Relaxed structures from a DFT study of Zn on Al's site at the 1/2⟨110⟩ 60° dislocation in Al (Fm-3m)

They can include metastable forms and reference structures, such as a clean host or a free molecule. Learned potentials proposed many of the starting structures, and made any amorphous part.

The defect in the dipole's cell (Al629Zn), relaxed in PBEsol with the first 423 atoms held:
630
Lattice="43.3893 0 -0.7098 1.2841 27.7781 0.7352 0 0 8.5178" pbc="T T T"
Al 20.826 1.059 -0.305
Al 42.283 10.453 -0.291
Al 39.009 12.646 -0.262
Al 27.617 3.15 -0.191
Al 22.583 3.271 -0.233
Al 24.313 5.518 -0.17
Al 40.767 8.048 -0.192
Al 37.442 10.248 -0.186
Al 36.067 0.99 -0.058
Al 32.639 3.179 -0.118
Al 37.671 3.33 -0.068
Al 29.294 5.449 -0.14
Al 34.268 5.519 -0.109
Al 39.254 5.678 -0.104
Al 26.018 7.792 -0.125
Al 30.944 7.769 -0.119
Al 21.109 7.94 -0.125
Al 35.867 7.873 -0.133
Al 41.154 1.187 -0.003
Al 42.734 3.523 -0.03
Al 2.209 8.272 0.344
Al 3.698 10.674 0.251
Al 0.896 5.864 0.652
Al 2.873 1.386 0.794
Al 4.491 3.717 0.83
Al 44.328 24.488 0.819
Al 40.845 26.63 0.753
Al 41.233 19.77 0.943
Al 42.745 22.14 0.854
Al 8.019 1.49 0.991
Al 42.991 15.171 1.014
Al 18.273 1.177 1.109
Al 13.153 1.408 1.09
Al 9.747 3.768 1.118
Al 6.125 5.994 1.135
Al 41.42 12.756 1.096
Al 25.104 3.194 1.203
Al 20.053 3.373 1.179
Al 14.944 3.61 1.175
Al 21.814 5.596 1.242
Al 43.195 8.152 1.166
Al 39.868 10.345 1.187
Al 30.129 3.143 1.265
Al 35.153 3.246 1.332
Al 26.805 5.466 1.262
Al 31.78 5.468 1.298
Al 36.758 5.592 1.316
Al 16.768 5.804 1.251
Al 41.759 5.77 1.322
Al 11.492 6.012 1.274
Al 28.48 7.762 1.299
Al 33.406 7.808 1.298
Al 23.559 7.853 1.292
Al 18.676 8.045 1.302
Al 38.322 7.954 1.264
Al 13.914 8.303 1.338
Al 38.609 1.086 1.392
Al 40.196 3.424 1.367
Al 9.278 8.399 1.398
Al 20.391 10.314 1.353
Al 15.6 10.571 1.396
Al 17.28 12.84 1.433
Al 10.841 10.766 1.463
Al 12.485 13.056 1.479
Al 14.131 15.335 1.505
Al 9.285 15.421 1.545
Al 15.8 17.611 1.541
Al 2.543 26.828 1.519
Al 4.59 8.361 1.597
Al 6.091 10.733 1.584
Al 7.673 13.087 1.55
Al 4.438 15.35 1.617
Al 1.169 17.57 1.647
Al 6.042 17.709 1.586
Al 10.927 17.733 1.557
Al 2.744 19.945 1.594
Al 17.502 19.881 1.586
Al 12.593 20.028 1.586
Al 7.667 20.05 1.58
Al 4.342 22.299 1.57
Al 14.298 22.302 1.631
Al 9.317 22.37 1.6
Al 5.97 24.639 1.578
Al 7.621 26.969 1.622
Al 2.851 12.971 1.67
Al 16.026 24.549 1.694
Al 10.992 24.67 1.651
Al 12.698 26.944 1.728
Al 1.298 10.569 1.763
Al 17.784 26.762 1.766
Al 1.9 3.621 2.147
Al 38.295 26.529 2.14
Al 0.314 1.288 2.159
Al 3.465 5.945 2.217
Al 41.802 24.394 2.223
Al 43.389 26.731 2.198
Al 5.437 1.463 2.298
Al 43.678 19.864 2.326
Al 7.12 3.751 2.441
Al 43.83 12.869 2.449
Al 42.132 17.473 2.403
Al 20.826 1.059 2.534
Al 15.714 1.298 2.523
Al 10.59 1.477 2.476
Al 42.283 10.453 2.548
Al 40.58 15.061 2.495
Al 27.617 3.15 2.649
Al 22.583 3.271 2.606
Al 17.508 3.488 2.596
Al 12.357 3.721 2.583
Al 40.767 8.048 2.648
Al 39.009 12.646 2.577
Al 32.639 3.179 2.722
Al 29.294 5.449 2.7
Al 24.312 5.518 2.669
Al 34.268 5.519 2.73
Al 19.304 5.694 2.663
Al 39.254 5.678 2.736
Al 14.176 5.92 2.684
Al 8.78 6.023 2.666
Al 26.018 7.792 2.714
Al 30.943 7.769 2.72
Al 21.109 7.94 2.714
Al 35.867 7.873 2.706
Al 16.274 8.166 2.736
Al 37.442 10.248 2.653
Al 36.067 0.99 2.781
Al 41.154 1.187 2.837
Al 37.671 3.33 2.771
Al 42.734 3.523 2.809
Al 11.592 8.408 2.785
Al 17.988 10.436 2.791
Al 13.221 10.698 2.846
Al 19.672 12.708 2.832
Al 6.946 8.365 2.88
Al 8.466 10.761 2.934
Al 14.886 12.964 2.875
Al 10.078 13.096 2.929
Al 16.541 15.235 2.907
Al 11.711 15.399 2.942
Al 5.264 13.044 3.023
Al 6.861 15.402 2.995
Al 3.602 17.651 3.031
Al 8.484 17.739 2.988
Al 13.367 17.689 2.969
Al 5.204 20.01 3.003
Al 15.051 19.967 3.008
Al 10.131 20.057 3.002
Al 1.852 22.226 2.984
Al 6.83 22.35 3.002
Al 11.806 22.353 3.037
Al 3.457 24.572 2.968
Al 8.481 24.676 3.034
Al 5.082 26.911 2.983
Al 3.698 10.674 3.091
Al 2.017 15.271 3.087
Al 16.796 22.224 3.058
Al 18.557 24.448 3.121
Al 13.506 24.626 3.097
Al 10.161 26.978 3.105
Al 2.209 8.272 3.184
Al 20.337 26.644 3.191
Al 15.237 26.868 3.173
Al 0.896 5.864 3.491
Al 2.873 1.386 3.633
Al 40.845 26.63 3.592
Al 4.491 3.717 3.669
Al 42.745 22.14 3.694
Al 44.328 24.488 3.658
Al 8.019 1.49 3.83
Al 41.233 19.77 3.782
Al 18.273 1.177 3.948
Al 13.153 1.408 3.929
Al 41.42 12.756 3.935
Al 42.991 15.171 3.853
Al 25.104 3.194 4.042
Al 20.053 3.373 4.018
Al 14.944 3.61 4.014
Al 9.747 3.768 3.958
Al 6.125 5.994 3.974
Al 43.195 8.152 4.005
Al 39.868 10.345 4.027
Al 30.129 3.143 4.105
Al 26.805 5.466 4.102
Al 31.78 5.468 4.137
Al 21.814 5.596 4.082
Al 16.768 5.804 4.09
Al 11.492 6.012 4.114
Al 28.48 7.762 4.138
Al 33.406 7.808 4.137
Al 23.559 7.853 4.131
Al 18.676 8.045 4.142
Al 38.322 7.954 4.104
Al 38.609 1.086 4.231
Al 35.153 3.246 4.171
Al 40.196 3.424 4.206
Al 36.758 5.592 4.155
Al 41.759 5.77 4.161
Al 13.914 8.303 4.177
Al 9.278 8.399 4.238
Al 20.391 10.314 4.192
Al 15.6 10.571 4.235
Al 10.841 10.766 4.302
Al 17.28 12.84 4.272
Al 12.485 13.056 4.318
Al 14.131 15.335 4.344
Al 4.59 8.361 4.436
Al 6.091 10.733 4.423
Al 7.673 13.087 4.389
Al 9.285 15.421 4.384
Al 15.8 17.611 4.38
Al 6.042 17.709 4.425
Al 10.927 17.733 4.397
Al 2.744 19.945 4.433
Al 17.502 19.881 4.426
Al 12.593 20.028 4.425
Al 7.667 20.05 4.419
Al 4.342 22.299 4.409
Al 9.317 22.37 4.44
Al 5.97 24.639 4.417
Al 2.543 26.828 4.358
Al 2.851 12.971 4.509
Al 4.438 15.35 4.456
Al 1.169 17.57 4.487
Al 14.298 22.302 4.47
Al 16.026 24.549 4.533
Al 10.992 24.67 4.49
Al 7.621 26.969 4.461
Al 1.298 10.569 4.602
Al 17.784 26.762 4.605
Al 12.698 26.944 4.567
Al 0.314 1.288 4.998
Al 1.9 3.621 4.986
Al 38.295 26.529 4.98
Al 43.389 26.731 5.037
Al 5.437 1.463 5.137
Al 3.465 5.945 5.056
Al 41.802 24.394 5.062
Al 42.132 17.473 5.243
Al 43.678 19.864 5.165
Al 10.59 1.477 5.316
Al 7.12 3.751 5.281
Al 43.83 12.869 5.289
Al 40.58 15.061 5.334
Al 20.826 1.059 5.374
Al 15.714 1.298 5.362
Al 22.583 3.271 5.445
Al 17.508 3.488 5.436
Al 12.357 3.721 5.422
Al 42.283 10.453 5.387
Al 39.009 12.646 5.417
Al 27.617 3.15 5.488
Al 29.294 5.449 5.539
Al 24.312 5.518 5.508
Al 19.304 5.694 5.502
Al 14.176 5.92 5.523
Al 8.78 6.023 5.506
Al 35.867 7.873 5.545
Al 40.767 8.048 5.487
Al 37.442 10.248 5.493
Al 36.067 0.99 5.62
Al 32.639 3.179 5.561
Al 37.671 3.33 5.61
Al 42.734 3.523 5.648
Al 34.268 5.519 5.57
Al 39.254 5.678 5.575
Al 26.018 7.792 5.553
Al 30.944 7.769 5.56
Al 21.109 7.94 5.553
Al 16.274 8.166 5.576
Al 11.592 8.408 5.624
Al 17.988 10.436 5.63
Al 41.154 1.187 5.676
Al 6.946 8.365 5.72
Al 13.221 10.698 5.685
Al 19.672 12.708 5.671
Al 14.886 12.964 5.714
Al 16.541 15.235 5.746
Al 8.466 10.761 5.773
Al 10.078 13.096 5.768
Al 6.861 15.402 5.835
Al 11.711 15.399 5.781
Al 8.484 17.739 5.827
Al 13.367 17.689 5.809
Al 5.204 20.01 5.842
Al 15.051 19.967 5.847
Al 10.131 20.057 5.841
Al 1.852 22.226 5.823
Al 6.83 22.35 5.841
Al 3.457 24.572 5.807
Al 5.082 26.911 5.823
Al 3.698 10.674 5.93
Al 5.264 13.044 5.863
Al 2.017 15.271 5.926
Al 3.602 17.651 5.871
Al 16.796 22.224 5.897
Al 11.806 22.353 5.877
Al 13.506 24.626 5.936
Al 8.481 24.676 5.873
Al 10.161 26.978 5.945
Al 2.209 8.272 6.023
Al 18.557 24.448 5.96
Al 20.337 26.644 6.031
Al 15.237 26.868 6.012
Al 0.896 5.864 6.33
Al 40.845 26.63 6.432
Al 2.873 1.386 6.472
Al 4.491 3.717 6.508
Al 42.745 22.14 6.533
Al 44.328 24.488 6.497
Al 41.233 19.77 6.622
Al 8.019 1.49 6.669
Al 42.991 15.171 6.692
Al 18.273 1.177 6.787
Al 13.153 1.408 6.769
Al 9.747 3.768 6.797
Al 6.125 5.994 6.814
Al 43.195 8.152 6.845
Al 41.42 12.756 6.775
Al 30.129 3.143 6.944
Al 25.104 3.194 6.882
Al 20.053 3.373 6.858
Al 14.944 3.61 6.853
Al 26.805 5.466 6.941
Al 21.814 5.596 6.921
Al 16.768 5.804 6.929
Al 38.322 7.954 6.943
Al 39.868 10.345 6.866
Al 35.153 3.246 7.01
Al 40.196 3.424 7.046
Al 31.78 5.468 6.976
Al 36.758 5.592 6.995
Al 41.759 5.77 7
Al 11.493 6.012 6.953
Al 28.48 7.762 6.977
Al 33.406 7.808 6.976
Al 23.559 7.853 6.971
Al 18.676 8.045 6.981
Al 13.914 8.303 7.016
Al 20.391 10.314 7.032
Al 38.609 1.086 7.071
Al 9.278 8.399 7.077
Al 15.6 10.571 7.074
Al 10.841 10.766 7.142
Al 17.28 12.84 7.112
Al 7.673 13.087 7.228
Al 12.485 13.056 7.157
Al 14.131 15.335 7.183
Al 9.285 15.421 7.223
Al 15.8 17.611 7.219
Al 10.927 17.733 7.236
Al 4.342 22.299 7.248
Al 2.543 26.828 7.197
Al 4.59 8.361 7.275
Al 6.091 10.733 7.262
Al 2.851 12.971 7.348
Al 4.438 15.35 7.295
Al 1.169 17.57 7.326
Al 6.042 17.709 7.265
Al 2.744 19.945 7.273
Al 17.502 19.881 7.265
Al 12.593 20.028 7.264
Al 7.667 20.05 7.258
Al 14.298 22.302 7.31
Al 9.317 22.37 7.279
Al 5.97 24.639 7.256
Al 10.992 24.67 7.33
Al 7.621 26.969 7.301
Al 1.298 10.569 7.442
Al 16.026 24.549 7.372
Al 17.784 26.762 7.445
Al 12.698 26.944 7.406
Al 0.314 1.288 7.838
Al 1.9 3.621 7.826
Al 38.295 26.529 7.819
Al 3.465 5.945 7.895
Al 41.802 24.394 7.901
Al 43.389 26.731 7.876
Al 5.437 1.463 7.977
Al 43.678 19.864 8.005
Al 7.12 3.751 8.12
Al 43.83 12.869 8.128
Al 42.132 17.473 8.082
Al 15.714 1.298 8.202
Al 10.59 1.477 8.155
Al 40.58 15.061 8.174
Al 17.508 3.488 8.275
Al 12.357 3.721 8.262
Al 19.304 5.694 8.341
Al 8.78 6.023 8.345
Al 14.176 5.92 8.362
Al 16.274 8.166 8.415
Al 11.592 8.408 8.464
Al 17.988 10.436 8.47
Al 13.221 10.698 8.524
Al 19.672 12.708 8.511
Al 6.946 8.365 8.559
Al 8.466 10.761 8.613
Al 14.886 12.964 8.553
Al 10.078 13.096 8.607
Al 16.541 15.235 8.586
Al 11.711 15.399 8.621
Al 13.367 17.689 8.648
Al 3.457 24.572 8.647
Al 5.264 13.044 8.702
Al 6.861 15.402 8.674
Al 3.602 17.651 8.71
Al 8.484 17.739 8.667
Al 5.204 20.01 8.681
Al 15.051 19.967 8.687
Al 10.131 20.057 8.68
Al 1.852 22.226 8.663
Al 16.796 22.224 8.737
Al 6.83 22.35 8.681
Al 11.806 22.353 8.716
Al 8.481 24.676 8.713
Al 5.082 26.911 8.662
Al 2.017 15.271 8.766
Al 18.557 24.448 8.8
Al 13.506 24.626 8.776
Al 10.161 26.978 8.784
Al 20.337 26.644 8.87
Al 15.237 26.868 8.852
Al 25.912 0.876 -0.265
Al 30.985 0.845 -0.161
Al 34.176 12.466 -0.157
Al 27.683 10.085 -0.098
Al 32.57 10.106 -0.126
Al 22.811 10.212 -0.08
Al 29.326 12.391 -0.086
Al 30.944 14.721 -0.09
Al 24.481 12.49 -0.045
Al 26.131 14.768 -0.02
Zn 29.366 19.36 0.052
Al 27.033 21.826 0.194
Al 32.47 21.823 0.323
Al 28.84 24.031 0.345
Al 23.652 24.221 0.288
Al 25.452 26.418 0.372
Al 30.579 26.32 0.469
Al 34.11 24.095 0.636
Al 35.732 26.429 0.669
Al 37.712 21.954 0.812
Al 39.264 24.295 0.782
Al 39.718 17.366 1.043
Al 23.372 0.955 1.127
Al 38.173 14.95 1.141
Al 36.4 19.547 1.117
Al 28.448 0.84 1.195
Al 36.595 12.546 1.213
Al 34.917 17.143 1.208
Al 33.525 0.904 1.317
Al 25.243 10.133 1.33
Al 30.127 10.077 1.311
Al 35.009 10.166 1.269
Al 31.753 12.411 1.303
Al 33.353 14.77 1.275
Al 26.901 12.421 1.357
Al 22.072 12.59 1.393
Al 28.538 14.718 1.369
Al 23.731 14.866 1.426
Al 30.153 17.05 1.356
Al 31.648 19.456 1.408
Al 18.942 15.114 1.469
Al 25.406 17.137 1.453
Al 20.63 17.388 1.51
Al 27.072 19.42 1.499
Al 22.353 19.658 1.564
Al 29.79 21.772 1.633
Al 24.402 21.911 1.622
Al 19.303 22.126 1.639
Al 26.234 24.108 1.722
Al 21.097 24.334 1.705
Al 28.016 26.339 1.826
Al 22.891 26.527 1.779
Al 31.469 24.054 1.855
Al 33.163 26.347 2.003
Al 35.141 21.872 2.09
Al 36.707 24.197 2.156
Al 40.24 22.048 2.27
Al 38.804 19.666 2.426
Al 37.314 17.25 2.537
Al 25.913 0.875 2.574
Al 35.763 14.847 2.629
Al 30.986 0.846 2.678
Al 27.683 10.086 2.742
Al 32.57 10.107 2.714
Al 34.176 12.466 2.682
Al 30.945 14.722 2.746
Al 32.525 17.084 2.707
Al 34.016 19.455 2.699
Al 22.811 10.211 2.76
Al 29.326 12.394 2.754
Al 24.481 12.489 2.795
Al 26.132 14.77 2.82
Al 27.781 17.053 2.835
Al 21.336 14.986 2.868
Al 23.023 17.259 2.905
Al 18.223 17.508 2.948
Al 29.353 19.399 2.905
Al 24.726 19.53 2.957
Al 19.943 19.776 2.999
Al 27.093 21.805 3.025
Al 21.833 22.017 3.052
Al 23.656 24.217 3.128
Al 32.472 21.82 3.162
Al 28.85 24.042 3.187
Al 25.453 26.417 3.212
Al 30.583 26.322 3.309
Al 34.112 24.096 3.476
Al 35.733 26.43 3.508
Al 39.263 24.295 3.622
Al 37.711 21.954 3.652
Al 39.718 17.366 3.883
Al 28.447 0.839 4.034
Al 23.372 0.956 3.966
Al 38.172 14.949 3.98
Al 34.917 17.143 4.046
Al 36.398 19.548 3.956
Al 35.01 10.167 4.108
Al 31.753 12.412 4.142
Al 36.595 12.546 4.052
Al 33.353 14.771 4.113
Al 33.525 0.904 4.156
Al 25.243 10.132 4.17
Al 30.127 10.077 4.151
Al 26.901 12.421 4.196
Al 22.071 12.589 4.232
Al 28.538 14.72 4.208
Al 30.158 17.042 4.197
Al 23.731 14.865 4.265
Al 18.942 15.115 4.308
Al 25.402 17.134 4.295
Al 20.632 17.389 4.349
Al 31.676 19.445 4.256
Al 27.043 19.416 4.358
Al 22.357 19.659 4.404
Al 29.807 21.78 4.483
Al 24.417 21.906 4.459
Al 19.303 22.126 4.478
Al 21.098 24.334 4.544
Al 26.243 24.103 4.558
Al 22.892 26.527 4.617
Al 31.476 24.057 4.695
Al 28.018 26.337 4.668
Al 33.165 26.349 4.843
Al 35.138 21.873 4.93
Al 36.704 24.197 4.996
Al 40.24 22.048 5.109
Al 38.804 19.666 5.265
Al 25.913 0.875 5.413
Al 37.314 17.25 5.376
Al 30.987 0.845 5.518
Al 34.176 12.466 5.521
Al 35.763 14.847 5.469
Al 34.023 19.454 5.546
Al 27.683 10.086 5.581
Al 32.57 10.107 5.553
Al 22.811 10.211 5.599
Al 29.327 12.393 5.592
Al 24.481 12.489 5.634
Al 30.945 14.72 5.586
Al 32.528 17.079 5.551
Al 26.131 14.77 5.66
Al 21.336 14.986 5.707
Al 27.782 17.052 5.676
Al 23.024 17.26 5.746
Al 29.357 19.388 5.731
Al 18.223 17.508 5.787
Al 24.727 19.532 5.812
Al 19.943 19.776 5.837
Al 27.082 21.81 5.871
Al 21.834 22.018 5.89
Al 32.459 21.813 6.007
Al 28.854 24.036 6.03
Al 23.655 24.218 5.965
Al 25.453 26.419 6.048
Al 30.584 26.322 6.148
Al 34.104 24.092 6.316
Al 35.73 26.428 6.348
Al 37.712 21.955 6.491
Al 39.264 24.295 6.461
Al 39.718 17.366 6.722
Al 23.372 0.955 6.806
Al 38.172 14.95 6.82
Al 36.403 19.546 6.798
Al 28.448 0.841 6.874
Al 35.01 10.166 6.947
Al 36.595 12.546 6.892
Al 34.917 17.143 6.888
Al 33.523 0.903 6.995
Al 25.243 10.132 7.009
Al 30.127 10.077 6.989
Al 26.901 12.42 7.035
Al 31.752 12.411 6.981
Al 28.538 14.715 7.048
Al 33.353 14.77 6.954
Al 30.158 17.033 7.038
Al 22.072 12.59 7.072
Al 23.731 14.866 7.104
Al 18.942 15.114 7.147
Al 25.408 17.139 7.135
Al 31.659 19.44 7.103
Al 20.63 17.388 7.189
Al 27.077 19.429 7.214
Al 22.353 19.659 7.245
Al 29.763 21.74 7.335
Al 24.402 21.912 7.298
Al 19.303 22.126 7.317
Al 26.233 24.113 7.393
Al 21.097 24.334 7.383
Al 31.455 24.045 7.533
Al 28.017 26.339 7.506
Al 22.892 26.528 7.456
Al 33.158 26.343 7.682
Al 35.139 21.87 7.768
Al 36.705 24.196 7.834
Al 40.24 22.048 7.948
Al 38.806 19.666 8.104
Al 37.315 17.25 8.216
Al 35.763 14.847 8.309
Al 32.527 17.077 8.392
Al 34.014 19.455 8.384
Al 21.336 14.986 8.546
Al 27.786 17.05 8.512
Al 23.024 17.259 8.584
Al 18.222 17.508 8.626
Al 24.729 19.534 8.642
Al 19.941 19.776 8.677
Al 21.831 22.018 8.73
